First-principles data

[r²SCAN] Co3NbTa2Si3 (Amm2, orthorhombic): density = 9.97 g/cm³, energy above competing phases = 107 meV/atom, cohesive energy = 6.19 eV/atom, states at Fermi level = 0.35 per eV per atom
[r2SCAN+rVV10] Al2NiTe4 (R-3m, rhombohedral): formation energy = -0.39 eV per atom
[r²SCAN] perovskite TiGdO3: formation energy = -3.49 eV per atom
[RPBE] GaTc3Tb2(0001) surface (P63/mmc, hexagonal): adsorption energy of N by RPBE = -1.05 eV, adsorption energy of O by RPBE = -0.87 eV, adsorption energy of N less that of O by RPBE = -0.19 eV
[r²SCAN] Ti8ScO6 (P-3m1, trigonal): shear modulus = 100 GPa, Young's modulus = 256 GPa
[r²SCAN] B6Sb (R-3m, rhombohedral): density = 4.29 g/cm³, energy above competing phases = 1 meV/atom, cohesive energy = 5.67 eV/atom
[r²SCAN] Ti3Sc3N5 (Pmmm, orthorhombic): density = 4.64 g/cm³, energy above competing phases = 64 meV/atom, cohesive energy = 6.44 eV/atom, states at Fermi level = 0.40 per eV per atom
[r2SCAN+rVV10] Cd3Mg2Se5 (I-4m2, tetragonal): formation energy = -1.01 eV per atom